First-principles data

r²SCAN run on am-Ga2O3, Ga atom (bonded to 4 O; 3.84 Å from the defect) at an O vacancy holding one H (charge -1; as H on metal; the missing O was bonded to 3 Ga; nearest metals Ga at 1.7 Å, Ga at 1.9 Å, Ga at 2.1 Å, Ga at 3.1 Å and Ga at 3.3 Å) (remark: such values missed their lab check; a learned potential made the glass; metals trap two of the electrons; includes a lasting rearrangement of the glass) finished: nuclear quadrupole coupling constant C_Q of ⁷¹Ga = 22.8 MHz, asymmetry parameter η of the electric field gradient tensor = 0.18
PBE0-D3(BJ) on r²SCAN+rVV10 geometries run on TiO2 in non-crystalline form, reaction Ti-O + H2S → Ti-SH + H-O of one molecule with one Ti-O bond, single 1.88 Å bond picked for low TS energy, attacked Ti 6-fold coordinated by O, leaving O 3-fold coordinated by Ti with its other bonds at 94° and 131° to this one (remark: a learned potential made the glass; the attacked bond doesn't fully break; a higher saddle may lie on the way) finished: calculated gamma-point energy gap of the simulation cell at the TS geometry = 4.04 eV
harmonic transition-state theory on optB88-vdW//rev-vdW-DF2 run on reaction Ir(EtCp)(cod)* → Ir(cyclo[C(CH2CH2)CHCHCHCH])(cod)* + H* on Ir(100), cod: 1,5-cyclooctadiene (remark: the same calculation in rev-vdW-DF2 missed its lab check on barriers; an adsorbate's ring lies on the surface, and has nearly left its metal) finished: log₁₀(k_−1/s⁻¹), reverse step, per site with θ = 1 for each reacting adsorbate, T = 300 °C = -19.4
PBEsol on HSE06 geometries run on α-quartz GeO2 [#152], yttrium–phosphorus complex (Y_Ge–P_Ge), charge +1, spin 1/2, about C1 symmetry, nucleus: Ge with 4 O at 1.74 Å, 4.42 Å from the atom with the most spin (remark: a lower, rearranged state exists) finished: ⁷³Ge quadrupolar coupling constant = 6.92 MHz, N↑ − N↓ in the atom's Voronoi cell = 0.000 electrons
HISS run on hydrogen interstitial (H_i) in a-In-Hf-Zn-O with In:Hf:Zn = 3:1:2, model 6 (145 atoms/cell) (remark: a learned potential made the glass; the activation energy is too high, to judge by measurements on In-Ga-Zn oxides; corrected for the glass's own relaxation) finished: percolation barrier for migration, referenced to the deepest site, charge +1 = 1.76 eV
harmonic transition-state theory on optB88-vdW//rev-vdW-DF2 run on reaction Rh(EtCp)(cod)* → Rh(cyclo[C(CHCH3)CHCHCHCH])(cod)* + H* on Rh(211) precovered with 1.1 (EtCp) per nm², 1.78 nm² cell, cod: 1,5-cyclooctadiene (remark: the same calculation in rev-vdW-DF2 missed its lab check on clean surfaces' barriers; an adsorbate's ring lies on the surface, and has nearly left its metal; may be too fast, as any rise to the separated fragments isn't counted) finished: log10 of the forward rate constant in s⁻¹ at 200 °C = 3.8, log10 of the forward rate constant in s⁻¹ at 300 °C = 5.2, log10 of the forward rate constant in s⁻¹ at 400 °C = 6.2
binary-encounter-Bethe (BEB) theory on G0W0 levels//ωB97X-D3(BJ) run on gaseous RuH(iPr-amd)(CO)2, name: dicarbonyl(N,N'-diisopropylacetamidinato)hydridoruthenium (remark: not checked against measurements) finished: total electron ionization cross section at 50 eV = 37.6 Å², total electron ionization cross section at 70 eV = 40.1 Å², total electron ionization cross section at 100 eV = 39.3 Å², total electron ionization cross section at 200 eV = 31.7 Å², total electron ionization cross section at 500 eV = 18.8 Å², total electron ionization cross section at 1000 eV = 11.5 Å²
rev-vdW-DF2 with HSE06 band edges run on InAl3P4 [P-43m], Pd on Al's site, an ordered alloy, with the pure elements as reservoirs (remark: not checked against measurements) finished: formation energy ΔE_f with the Fermi level at the center of the bandgap = 2.55 eV, q minimizing the formation energy E_f(q) at E_F = E_g/2 above the VBM = 0.00 e
PBEsol ΔSCF on r²SCAN+rVV10 geometries run on bare monoclinic HfO2(001), surface Hf atom (bonded to 6 O; 0.8 Å below the adsorbate-free surface's top heavy atom) beside intact adsorbed CHF3, coverage 0.95 per nm² (remark: its lab check passed, but had no case like this; the surface is metastable, as it has a lower form; its calibration, in a metal, may not carry over; a bond of the surface opens; less sure for a transition metal in a compound) finished: binding energy E_b of the hafnium 4f7/2 level with respect to the vacuum level of the surface without adsorbates (calibrated to one measured line) = 21.59 eV
ωB97M-V//r²SCAN+rVV10 run on W(CO)6 on GaN(0001) terminated by a 3:1 mix of OH and H2O on the top Ga atoms, molecular adsorption, coverage 0.95 nm⁻² (remark: not checked against measurements; the slab has an unscreened polarization field; the surface is metastable, as it has a lower form) finished: binding energy to the surface (negative if bound) = -0.44 eV
ωB97M-V/SMD//B3LYP-D4 run on aqueous cleavage of the B-O bond of [BF3-OSiH3]⁻ (a cluster model of borosilicate glass) by acid hydrolysis with H3O⁺, 3 more waters included explicitly, 1 mol dm⁻³ etchant, proceeds directly with no adduct (remark: this method missed its lab check; the change with temperature is unreliable) finished: maximum Gibbs energy rise from the reactants or any minimum to a later transition state at 80 °C = 108.6 kJ/mol, log10 of the pseudo-first-order Eyring rate constant per bond in s⁻¹ at 80 °C and 1 mol/L etchant = -3.2, maximum Gibbs energy rise from the reactants or any minimum to a later transition state at 160 °C = 120.2 kJ/mol, log10 of the pseudo-first-order Eyring rate constant per bond in s⁻¹ at 160 °C and 1 mol/L etchant = -1.5
r²SCAN+rVV10//rev-vdW-DF2 run on the reaction CH3OH* + Br* → CH3O* + HBr* on Mo(321) precovered with 6.3 Br per nm², 1.11 nm² cell (remark: not checked against measurements) finished: energy of reaction with all species adsorbed separately = 0.81 eV
PBEsol ΔSCF on r²SCAN+rVV10 geometries run on bare Au(111), C atom (in C2H6N; bonded to 3 H and N; one of 2 alike) of the adsorbed product of the step SiMe3(NMe2) → SiMe3* + NMe2*, coverage 0.86 per nm² (remark: not checked against measurements; the real surface's full reconstruction is left out; the product may have lower forms) finished: core-level C 1s binding-energy shift (relative to C bonded to 3 H and N in gaseous SiMe3(NMe2), after adding the adsorbate-free surface's work function) = -1.18 eV
PBE0-D3(BJ)//ωB97X-D3(BJ) run on gas-phase dissociative ionization e⁻ + Y(OH)(OiPr)2 → Y(OH)(OiPr)⁺ + OiPr + 2 e⁻ (remark: not checked against measurements) finished: thermochemical threshold at 0 K = 10.07 eV
HSE run on substitutional Zn at the B site with an adjacent H adatom in a freestanding h-BN monolayer (remark: depends on the cell's size; a lower bound, as the guest's own compounds aren't counted; not checked against measurements) finished: neutral defect formation energy under B-rich conditions, with Zn referenced to hcp Zn and H to H2 gas = 5.07 eV, neutral defect formation energy under N-rich conditions, with Zn referenced to hcp Zn and H to H2 gas = 2.40 eV
ωB97M-V/C-PCM//B3LYP-D4 run on the aqueous cleavage of the Si-Ge bond of Si(OH)F2-GeH3 (a cluster model of SiGe) by HF2⁻, 3 further explicit waters, etchant at 1 mol/L, associative path (remark: this method missed its lab check) finished: free energy of the fourth intermediate referenced to the isolated reactants, bond broken with a new group on the centre, T = 25 °C = 0.9 kJ/mol, ΔG of the product complex vs. separated reactants (25 °C) = -119.9 kJ/mol